Computed values

When Bi substituting for Si (next to 4 Ge, 1 Mo, 1 Si and 4 W) in W2MoGe2Si4 [Imm2] (1 in 12) is calculated with LDA, the D(E) averaged from about 0.4 eV below to about 0.4 eV above EF is 0.205 states/eV per atom.
When a Zn-for-Si substitution (Zn_Si) in Ba3Al3SiGe2 [R32] (1-in-4 replacement) is calculated with rev-vdW-DF2, the D(E) averaged from about 0.4 eV below to about 0.4 eV above EF is 0.493 states/eV per atom.
When IrPtCu [P3m1] is calculated with PBE (remark: doubtful), the D(E) averaged from about 0.4 eV below to about 0.4 eV above EF is 1.139 states/eV per atom.
When a Pb-for-Sn substitution (Pb_Sn) in D019 Ni3Sn (1-in-6 replacement) is calculated with PBE, the D(E) averaged from about 0.4 eV below to about 0.4 eV above EF is 0.776 states/eV per atom.
We ran PW91 on a neutral Cu-on-Co antisite in CoCuAl2 [P4/mmm] (32-atom cell) and found that its D(E) averaged from about 0.4 eV below to about 0.4 eV above EF is 0.401 states/eV per atom, its spin polarization near EF is -1.92 % and its highest spin moment of any atom is 0.236 Bohr magnetons.
When a N-for-C substitution (N_C) (site 4 of 4) in Si5C4Ge [Cm] (12.5% N-doped) is calculated with PBEsol, the D(E) averaged from about 0.4 eV below to about 0.4 eV above EF is 0.142 states/eV per atom.
We ran PBE on Cl substituting for Se in MoNbS2Se2 [P-6m2] (25% Cl) and found that its D(E) averaged from about 0.4 eV below to about 0.4 eV above EF is 0.602 states/eV per atom.
We ran GFN1-xTB (tight binding) on TiMo3S8 [P-6m2] and found that its D(E) averaged from about 0.4 eV below to about 0.4 eV above EF is 0.239 states/eV per atom.
We ran PBEsol+D3 on a Cu-for-Zn substitution (Cu_Zn) in ZnAg3 [P6_3/mmc] (25% Cu-doped) and found that its D(E) averaged from about 0.4 eV below to about 0.4 eV above EF is 0.292 states/eV per atom.
When Bi2TiAlO6 [I4mm] is calculated with PBEsol, the D(E) averaged from about 0.4 eV below to about 0.4 eV above EF is 0.265 states/eV per atom, the spin polarization near EF is 25.31 % and the highest spin moment of any atom is 0.315 Bohr magnetons.
When a substitutional Co impurity (Co_Ir) in Ir (1-in-27 replacement) is calculated with PBEsol, the D(E) averaged from about 0.4 eV below to about 0.4 eV above EF is 0.925 states/eV per atom, the spin polarization near EF is 1.61 %, the net spin magnetization integrated over the cell is 1.224 Bohr magnetons and the highest spin moment of any atom is 0.791 Bohr magnetons.
When PbSn [Cm] is calculated with PBEsol, the D(E) averaged from about 0.4 eV below to about 0.4 eV above EF is 0.210 states/eV per atom.
We ran r2SCAN on a Ta-for-Hf substitution (Ta_Hf) in HfTi3 [P4/mmm] (1-in-8 replacement) and found that its D(E) averaged from about 0.4 eV below to about 0.4 eV above EF is 1.531 states/eV per atom.
When TiTe2 [C2/m] is calculated with r²SCAN+rVV10, the D(E) averaged from about 0.4 eV below to about 0.4 eV above EF is 0.412 states/eV per atom.
When AgAl3 [P4/mmm] (with -1% equibiaxial strain applied parallel to (001)) is calculated with PBE, the D(E) averaged from about 0.4 eV below to about 0.4 eV above EF is 0.319 states/eV per atom.
When a W-for-Mo substitution (W_Mo) in MoVS4 [P-6m2] (1-in-4 replacement) is calculated with vdW-DF, the D(E) averaged from about 0.4 eV below to about 0.4 eV above EF is 0.288 states/eV per atom, the spin polarization near EF is -19.28 %, the net spin magnetization integrated over the cell is 2.78 Bohr magnetons and the highest spin moment of any atom is 0.675 Bohr magnetons.
We ran PBE on α-MoSi2 [I4/mmm] and found that its D(E) averaged from about 0.4 eV below to about 0.4 eV above EF is 0.126 states/eV per atom.
We ran PBE on GeC [C2] and found that its D(E) averaged from about 0.4 eV below to about 0.4 eV above EF is 0.284 states/eV per atom.
We ran r2SCAN on cubic perovskite BaRuO3 [Pm-3m] and found that its D(E) averaged from about 0.4 eV below to about 0.4 eV above EF is 0.291 states/eV per atom, its spin polarization near EF is -43.23 % and its highest spin moment of any atom is 1.293 Bohr magnetons.
When LiZnSb [Pmmn] (under +0.5% of biaxial strain in the (100) plane) is calculated with LAK, the D(E) averaged from about 0.4 eV below to about 0.4 eV above EF is 0.057 states/eV per atom.
We ran r²SCAN+rVV10 on PdCuSi2Ge2 [R3m] and found that its D(E) averaged from about 0.4 eV below to about 0.4 eV above EF is 0.303 states/eV per atom.
We ran r²SCAN+SOC on MoAl2 [P4/mmm] and found that its D(E) averaged from about 0.4 eV below to about 0.4 eV above EF is 0.402 states/eV per atom.
When a neutral vacant N site (Va_N) (site 1 of 2) in hexagonal Ta2N [P-31m] (supercell of 27 atoms) is calculated with rSCAN, the D(E) averaged from about 0.4 eV below to about 0.4 eV above EF is 0.458 states/eV per atom.
We ran revPBE on neutral antisite Co on the Ir sublattice (Co_Ir) in IrCoNiSi6 [Imm2] (supercell of 36 atoms) and found that its D(E) averaged from about 0.4 eV below to about 0.4 eV above EF is 0.260 states/eV per atom.
When a Sc-for-Ta substitution (Sc_Ta) (site 2 of 2) in Hf2Ta2NbC5 [Cm] (1-in-6 replacement) is calculated with PBE (remark: doubtful: it relaxed to a cell whose proportions differ from the given one's by over 8%), the D(E) averaged from about 0.4 eV below to about 0.4 eV above EF is 0.257 states/eV per atom.
We ran rev-vdW-DF2 on a Nb-for-Ta substitution (Nb_Ta) in ZrTaTe4 [P-3m1] (1-in-4 replacement) and found that its D(E) averaged from about 0.4 eV below to about 0.4 eV above EF is 0.505 states/eV per atom.
When GaInAsSb [R3m] is calculated with rev-vdW-DF2, the D(E) averaged from about 0.4 eV below to about 0.4 eV above EF is 0.131 states/eV per atom.
When a neutral vacant Li site (Va_Li) (next to 4 Ag and 4 Li) in Li2AgAl [F-43m] (supercell of 32 atoms) is calculated with SCAN, the D(E) averaged from about 0.4 eV below to about 0.4 eV above EF is 0.320 states/eV per atom.
When a Sn-for-Sb substitution (Sn_Sb) (site 2 of 2) in AgAlSb4O12 [P2/m] (25% Sn-doped) is calculated with PBEsol (remark: doubtful), the D(E) averaged from about 0.4 eV below to about 0.4 eV above EF is 0.193 states/eV per atom.
We ran r2SCAN on TaMoSe4 [P-6m2] and found that its D(E) averaged from about 0.4 eV below to about 0.4 eV above EF is 0.347 states/eV per atom.
When Pt3S2Se4 [C2/m] is calculated with PBE+D3(BJ) (remark: doubtful: the average over energy may be far from the value at the Fermi level itself, and can even change the other way), the D(E) averaged from about 0.4 eV below to about 0.4 eV above EF is 0.221 states/eV per atom.
We ran WC on A15 Zr3Sn and found that its D(E) averaged from about 0.4 eV below to about 0.4 eV above EF is 1.305 states/eV per atom.